surface reaction CHNH_ads → CNH_ads + H_ads on single-crystal Ru(10-11) by rev-vdW-DF2 (remark: not checked against measurements) -> ΔE<sub>rxn</sub> (species adsorbed separately) -0.08 eV